Calculated properties

crystal	case	functional	remark	result
the aqueous reaction H2O2 + GaCl2(AsH2)(H2O) → H2O + GaCl2(OAsH2)(H2O)	undissociated molecules at 1 mol/L in pure water, no explicit solvent	r²SCAN-D4/SMD//B3LYP-D4	checked against only a few measurements	ΔG at 25 °C -302.0 kJ/mol
scandium- and vanadium-doped TiO2 anatase (1 Sc and 1 V in place of titanium in 16 formula units)	relaxed to zero stress, lowest-energy configuration sampled, SG P1	DD-PBE0 on r²SCAN+rVV10 geometries	not checked against measurements	calculated band gap E_g 3.33 eV
zinc-blende-type Al0.67Sc0.33N alloyed with La at a cation fraction of 8.33%	fully relaxed Al28Sc16La4N48 supercell, one special quasi-random structure	DFT (PBEsol)	not checked against measurements	a lattice parameter 4.622 Å
amorphous In-Ga-Zn oxide (In:Ga:Zn = 4:2:3)	O atom (bonded to 3 Ga and 1 Zn at 1.86 to 2.31 Å), defect-free, quenched sample 6	HSE06 on r²SCAN geometries	such values missed their lab check; a learned potential made the glass	C_Q (e²qQ/h) of ¹⁷O 2.80 MHz
amorphous SiO2 surface with an OH density of 4.1 nm⁻²	tetrakis(dimethylamido)hafnium adsorbed on a full inhibitor layer of 1,3-dimethylimidazol-2-ylidene (bound by IMe + H* → C5H9N2*; 0.7 per nm²), 1.45 nm² surface unit cell	rev-vdW-DF2//r²SCAN+rVV10	not checked against measurements; includes a rearrangement of the surface; one patch of a glass that a learned potential made; the slab has a lower form	molecular adsorption energy, E(surface + molecule) − E(surface) − E(molecule) -1.14 eV
polar orthorhombic (Pca2_1) ZrO2, La on 3.12% of cation sites, Gd on 3.12% of cation sites, compensating O vacancies on 1.56% of O sites	fully relaxed Zr30LaGdO63 supercell, one special quasi-random structure	r²SCAN+rVV10	-	V per cation 34.38 Å³; mean anion polar displacement (fluorite reference) 0.281 Å
NH2/NH-terminated amorphous Si3N4 (4.3 NH2/nm², 4.3 NH/nm²)	reaction N-H* + ZrCp(NMe2)3 → N-Zr(NMe2)3* + CpH (ZrCp(NMe2)3 = (cyclopentadienyl)tris(dimethylamido)zirconium), 1.16 nm² surface unit cell	ωB97M-V//r²SCAN+rVV10	r2SCAN+rVV10 missed its lab check on barriers; its edge-sharing tetrahedra may be unusually reactive; one patch of a glass that a learned potential made; the slab has a lower form	barrier height measured from the adsorbed state 1.76 eV; E_TS relative to the separated reactants 0.54 eV
reaction Ru(cymene)(chd)* → Ru(cyclo[CH2CHCHCHCHCH])(cymene)* + H* on Ru(0001) precovered with 0.6 cymene per nm²	1.59 nm² cell, chd: 1,3-cyclohexadiene, cymene: p-cymene	r²SCAN+rVV10//rev-vdW-DF2	the same calculation in rev-vdW-DF2 missed its lab check on clean surfaces' barriers; any barrier to entering the layer is left out	TS energy vs. gas-phase reactant -0.92 eV
bare, unpassivated (110) NiAl	F atom (in C4F4; bonded to C; F-C 1.31 Å; one of 2 alike) of reacted hexafluorobutadiene (split into 2 × F (on Al) and C4F4 (on Al and Ni)), surface coverage 1.08 nm⁻²	r²SCAN ΔSCF on r²SCAN+rVV10 geometries	its lab check passed, but had no case like this; other products may be lower	Fermi-referenced F 1s XPS binding energy calibrated to a single measured peak 687.43 eV
gas-phase silylation Ir(acac)(CO)2 + SiH2Cl2 → Ir(SiHCl2)(CO)2 + Hacac	Hacac: acetylacetone (enol), acac: acetylacetonate	transition-state theory with Eckart tunneling on PW6B95-D3(BJ)//ωB97X-D3(BJ)	not checked against measurements	log10 rate constant (cm3 molecule-1 s-1, 100 °C, high-P limit) -27.9; log10 rate constant (cm3 molecule-1 s-1, 200 °C, high-P limit) -25.0; log10 rate constant (cm3 molecule-1 s-1, 300 °C, high-P limit) -23.1; log10 rate constant (cm3 molecule-1 s-1, 400 °C, high-P limit) -21.8
monoclinic HfO2(010) between TiN(001) electrodes with 7.5 more O per nm²	O atom (bonded to 1 Ti at 1.78 Å and 1 Hf at 1.96 Å with an angle of 127°; 1.6 Å into the monoclinic HfO2(010) from the electrode's outer plane) in a stack	LAK ΔSCF on r²SCAN geometries	atoms' shifts narrowly missed their lab check; one small model of the interface; the oxide's binding energies are probably too high	XPS binding energy of O 1s with respect to the Fermi level, calibrated to a single experimental line 529.40 eV
gaseous GaCl2I	name: dichloroiodogallium	B2GP-PLYP-D3(BJ)//ωB97X-D3(BJ)	not checked against measurements	adiabatic IP 9.82 eV; adiabatic electron affinity 1.95 eV